rev-vdW-DF2 run on Zr(CH3CH(CH2)CH3)F3* -> ZrF3* + CH3CH(CH2)CH3* on D023-ZrAl3(110), Al terminated finished: breaking Zr-C bond distance at the TS = 2.73 angstrom, imaginary frequency of the transition state (magnitude, rigid slab) = 35 cm^-1, total net Bader charge of the adsorbed species in the TS geometry = -1.33 e, zero-point energy correction to the forward activation energy = -0.01 eV